{"formula": "monoclinic CuY8Sr3F32", "sg": "Cm", "case": "compare: mixture", "xc": "LDA against the same mixture relaxed again", "ΔE_LDA vs. competing-phase mixture [meV/atom]": 64}
{"formula": "orthorhombic SnCa8Ba7O16", "sg": "Pmn2_1", "case": "compare: mixture", "xc": "LDA against the same mixture relaxed again", "ΔE_LDA vs. competing-phase mixture [meV/atom]": 79}
{"formula": "tetragonal Ta3Zn2BiO12", "sg": "P-42_1m", "case": "compare: mixture", "xc": "LDA against the same mixture relaxed again", "ΔE_LDA vs. competing-phase mixture [meV/atom]": 46}
{"formula": "Zr2AlN", "sg": "P63/mmc", "case": "compare: mixture", "xc": "LDA against the same mixture relaxed again", "ΔE_LDA vs. competing-phase mixture [meV/atom]": 25}
{"formula": "C54 TiGe2", "sg": "Fddd", "case": "compare: mixture", "xc": "LDA against the same mixture relaxed again", "ΔE_LDA vs. competing-phase mixture [meV/atom]": -54}
{"formula": "hexagonal MoMn3CoN5", "sg": "P6_3mc", "case": "compare: mixture", "xc": "LDA against the same mixture relaxed again", "ΔE_LDA vs. competing-phase mixture [meV/atom]": -62}
{"formula": "hexagonal In3Ta6C4", "sg": "P-6m2", "case": "compare: mixture", "xc": "LDA against the same mixture relaxed again", "ΔE_LDA vs. competing-phase mixture [meV/atom]": 5}
{"formula": "monoclinic Hf14Li7N18", "sg": "C2/m", "case": "compare: mixture", "xc": "LDA against the same mixture relaxed again", "ΔE_LDA vs. competing-phase mixture [meV/atom]": -1}
{"formula": "tetragonal CoBaGeO", "sg": "P4/nmm", "case": "compare: mixture", "xc": "LDA against the same mixture relaxed again", "ΔE_LDA vs. competing-phase mixture [meV/atom]": 59}
{"formula": "monoclinic Re3Mo4W4Si22", "sg": "C2/m", "case": "compare: mixture", "xc": "LDA against the same mixture relaxed again", "ΔE_LDA vs. competing-phase mixture [meV/atom]": 24}
{"formula": "MgHf4Nb6Sn4C8", "sg": "P2/m", "case": "compare: mixture", "xc": "LDA against the same mixture relaxed again", "ΔE_LDA vs. competing-phase mixture [meV/atom]": 15}